DFT results

r2SCAN predicts that VCoGe [Pnma] has a mean atomic volume of 13 Å^3/atom. PET-OMat-S (machine-learned potential) predicts that Pt-site Ca (CaPt) (4-fold site) in Pt2Si [P31m] (site fraction 1/18) has a ΔE_sub of 0.3 eV. TM predicts that FrKI2(10-10) surface [R-3m] (film thickness 9.0 Å) has a calculated lowest direct band-gap energy E_dir of 2.617 eV. HSE06 gives a neutral V vacancy in Ta2VRu5 [Pbam] (32-atom cell) a DOS within ~0.4 eV of EF of 0.420 states/eV per atom. PBEsol predicts that Zr10Ga3Bi3 [P-62m] has a DOS within ~0.4 eV of EF of 0.650 states/eV per atom, a GH of 53.81 GPa, a VRH Young's modulus of 139.4 GPa, a c11 of 199.5 GPa, a c12 of 107.7 GPa and a c13 of 51.68 GPa. RS-DDH gives Pb2ScBiO6 [R-3] a calculated energy band gap of 2.6 eV. PBEsol predicts that LaGaN2 [P3121] has an enthalpy of formation of -1.0 eV per atom. SOGGA11 gives B-site C (CB) in W2NiB2 [Immm] (site fraction 1/14) (remark: doubtful: it includes the strain energy of another functional's geometry) a ΔE_sub of 1.7 eV. r2SCAN gives Te-site I (ITe) in Cu2SiTe4 [I-42m] (5% I substitution) a DOS within ~0.4 eV of EF of 0.588 states/eV per atom. r2SCAN gives Y3ScSi6Ge6 [Cm] a mean interatomic distance between yttrium and its 10 nearest neighbouring atoms of 3.001 Å and a mean interatomic distance between scandium and its 10 nearest neighbouring atoms of 2.903 Å. PBEsol gives Ta3Ti3In2 [I4mm] a polycrystalline longitudinal sound velocity of 4.398 km/s, a shear sound speed (polycrystalline) of 2.200 km/s and an elastic Debye temperature θD of 280.8 K. r2SCAN50 predicts that Zn substituting for Cd in MgCd2O3 [Cmc21] (1 in 12) has a calculated widest band gap in the vicinity of the Fermi level of 5.406 eV and a calculated gap between the highest occupied and lowest unoccupied levels of 5.406 eV. MACE-MPA-0 (machine-learned potential) predicts that Y2PbTe4 [C2/m] has a lowest zone-center optical phonon frequency (negative if imaginary) of 40.62 cm-1. r2SCAN gives Y3Al3In2N8 [P2/m] an enthalpy of formation of -1.1 eV per atom. BEEF-vdW gives TaSiGe2 [P-4m2] a mean atomic volume of 24 Å^3/atom. SevenNet-l3i5 (machine-learned potential) predicts that TaIrCu4 [F-43m] has an enthalpy of formation of -0.1 eV per atom. PBEsol gives a neutral missing As atom (VAs) (site 1 of 2) in Al4NAs3 [C2] (48-atom supercell) a mean radial shift ⟨Δr⟩ of the defect's first neighbours (negative if inward) of -0.280 Å and a largest displacement of a host atom of 0.591 Å. PBEsol+DMFT predicts that ZrCrAlC(11-20) surface [P-6m2] (film thickness 4.6 Å) has a long-time d-shell moment in the paramagnet (maximum over sites) of 0.200 μB, a maximum short-time (τ = 0) d-shell moment of 1.921 μB and a quasiparticle mass renormalization of 1.091. r2SCAN gives a neutral missing Si atom (VSi) (site 3 of 3) in Ge4Si3 [I-4m2] (28-atom supercell) a mean radial shift ⟨Δr⟩ of the defect's first neighbours (negative if inward) of -0.049 Å and a largest displacement of a host atom of 0.067 Å. HSE06 predicts that Ti5MnRh4(110) surface [P4/mmm] (film thickness 8.4 Å) has a DOS within ~0.2 eV of EF of 0.467 states/eV per atom. r2SCAN gives Hg substituting for Au (site 1 of 2) in Mg4Pd5Au4 [C2/m] (25% Hg) a unit cell dimension a of 14.48 Å, a b of 4.060 Å, a c lattice constant of 10.20 Å, an average distance from the dopant site to its 12 nearest neighbors of 2.929 Å and a change in average atomic volume of 1.784 %. r2SCAN gives Sn substituting for Sb in K4Cu2SbBi [Amm2] (1 in 4) (remark: doubtful: the moment doesn't fit the electron count, so bands are partly filled on this k-mesh) a calculated widest band gap in the vicinity of the Fermi level of 0.428 eV and a calculated gap between the highest occupied and lowest unoccupied levels of 0.000 eV. r2SCAN gives a neutral C vacancy in LaScC [Pmmn] (36-atom cell, from the pure elements) a formation enthalpy of 1.6 eV. PBEsol predicts that MgZnSiO4 [P2/m] has a CBM effective mass of 0.34 m_e. r2SCAN predicts that the neutral O interstitial (O_i) in Pd5Sn7 [I4mm] (36-atom supercell) has a DOS within ~0.4 eV of EF of 0.332 states/eV per atom. HSE06 predicts that a (110) film of Fe4CoAl (about 8 Å thick, with Ga for the outermost Al) has a calculated energy band gap of 0.0 eV. HSE06 gives MgNiN(110) surface [P4/mmm] (film thickness 13.2 Å) a calculated energy band gap of 0.0 eV. mBEEF predicts that Y3FeAl3Sn2(10-10) surface [P-62m] (film thickness 6.2 Å) (remark: doubtful: it includes the strain energy of another functional's geometry) has a surface energy per unit area of 1.1 J m⁻². PBEsol predicts that ordered ZnS0.8Te0.2 [I-4] has a lowest zone-center optical phonon frequency (negative if imaginary) of 80.12 cm-1. LDA predicts that a 2D slab of ordered HfS1.6Se0.4 [C2/m] (number of layers: 1) (remark: doubtful: it includes the strain energy of another functional's geometry) has an enthalpy of formation of -1.6 eV per atom. PBEsol gives Hg-site Cu (CuHg) (site 3 of 3) in Hg3Zn3SeTe5 [Pm] (site fraction 1/6) a ΔE_sub of 0.4 eV. HSE12s predicts that MgTi2Pt2 [P4/mbm] has a calculated energy band gap of 0.0 eV.